[HSE06] N vacancy near the Si3N4/Al0.25Ga0.75N interface, polar faces of Al0.25Ga0.75N, 5.3 Å from the N-face Al0.25Ga0.75N (000-1) interface (interface 2) into the amorphous Si3N4, bonded to 3 Si (remark: one site in one model; this method missed its lab check): isotropic part of the 29Si hyperfine tensor at the atom with the largest spin, charge state +2 = -832.9 MHz
[r2SCAN+rVV10//rev-vdW-DF2] dissociation of adsorbed RuO3 into adsorbed RuO2 and O on C-precovered Ru(0001) (3.9 C atoms per nm²), slab cell with a surface area of 1.02 nm² (remark: the same calculation in rev-vdW-DF2 missed its lab check on clean surfaces' barriers; the search may have missed a lower arrangement of the layer): difference in gas-referenced transition-state energy between the covered and clean surfaces (covered − clean) = 1.03 eV
[PBEsol on HSE06 geometries] β-Si3N4 [P63/m], C on Si's site next to a vacancy of N, charge 0, spin 1/2, on the N site with 3 Si at a mean 1.73 Å, about Cs symmetry, nucleus: Si with 4 N at 1.72 to 1.78 Å, 2.83 Å from the atom with the most spin, mean of 2 alike (remark: the isotropic part lacks core polarization): ²⁹Si isotropic hf coupling (A_xx + A_yy + A_zz)/3 = -29.4 MHz, b(²⁹Si) (A∥ = a + 2b) = -1.76 MHz
[RPBE] Li2AgAl [F-43m] (remark: not checked against measurements): electron-phonon coupling parameter = 0.373, transport electron-phonon coupling constant λ_tr = 0.370, ω_log = 18.0 meV
[rev-vdW-DF2] Ti(cyclo[CCHCHCHCH]) adsorbed on Si-terminated C49-TiSi2(021) (axes a < c < b): Bader net charge Q_ads = -0.15 e, ΔWF on adsorption, 1.36 nm² per adsorbate = -0.58 eV, highest adsorbate normal-mode frequency (harmonic approximation) = 3147 cm^-1
[optB88-vdW//r2SCAN+rVV10] clean TiN (100) facet, reaction ethanedithiol → C2H5S2* + H* (by S-H scission, on the surface's metal atoms; ethanedithiol = 1,2-ethanedithiol), in-plane cell area 1.16 nm² (remark: r2SCAN+rVV10 missed its lab check on barriers; a structure isn't fully relaxed): TS energy relative to separated reactants = -0.60 eV
[rev-vdW-DF2//r2SCAN+rVV10] α-cristobalite SiO2(101) with single silanols (one OH per surface Si) at 4.9 per nm², reaction O-HfCl3* + N2H4 → O-HfCl2(NHNH2)* + HCl (co-reactant's ligand exchange; following O-H* + HfCl4 → O-HfCl3* + HCl; the grafted Hf is bonded to one O and one OH of the surface), in-plane supercell area 1.63 nm² (remark: r2SCAN+rVV10 missed its lab check on barriers; the saddle may be that of another motion): surface reaction barrier from the adsorbed reactant, E_act = 1.46 eV, transition state energy with respect to the isolated reactants = 0.12 eV, energy barrier of the reverse surface reaction, from adsorbed products = 0.01 eV, max(E_j − E_i) over all states i and later states j of the reaction path, including the desorbed state = 1.76 eV
[B2GP-PLYP-D3(BJ)//ωB97X-D3(BJ)] the gas-phase dissociative electron attachment e⁻ + Mo(NCMe)2 → Mo(NCMe)⁻ + MeCN, NCMe: acetonitrile (remark: not checked against measurements; a ground state's spin is unsure): 0 K thermochemical threshold energy = -0.12 eV
[ωB97M(2)//PBE0-D3(BJ)] gas-phase reaction Sb(NMe2) → Sb + NMe2 (remark: not checked against measurements; a ground state's spin is unsure): bond dissociation enthalpy at 298 K = 189.8 kJ/mol
[r2SCAN-D4//ωB97X-D3(BJ)] gaseous GaEtCl, name: chloro(ethyl)gallium (remark: not checked against measurements): IE_v = 7.88 eV, adiabatic ionization energy (AIE) = 6.96 eV, vertical first electron affinity = 1.21 eV, electron affinity E(optimized neutral) − E(optimized anion) = 1.72 eV, vertical electron detachment energy of the anion = 2.04 eV
[r2SCAN] a-In-Ga-O (cation ratio In:Ga = 2:1), O atom (bonded to 2 In and 1 Ga; 2.52 Å from the defect) at interstitial H (charge -1; as H on metal; nearest metals Ga at 1.8 Å, In at 1.8 Å, In at 2.9 Å, Ga at 3.0 Å and Ga at 3.3 Å) (remark: not checked against measurements; a learned potential made the glass; usually not the lowest form at this charge; without the cell's charged background, about 0.2 eV higher per unit of positive charge; with the core hole its sign may differ): initial-state chemical shift of the O 1s binding energy from its mean in the defect-free film = -0.37 eV, defect-induced initial-state shift in the O 1s binding energy of the same atom = -0.06 eV
[PBEsol on rescaled r2SCAN geometries] Ir [Fm-3m], N-O pair (interstitial N and O off-centre on a vacant Ir site), 108-site supercell, 2.36 Å apart, sharing no host neighbours, N beside 3 Ir, O beside 3 Ir (remark: not checked against measurements; may include binding to the vacancy beside O; the interaction reaches far, so further shells and periodic images may matter): binding energy E_b (positive values indicate an attractive interaction) = 0.976 eV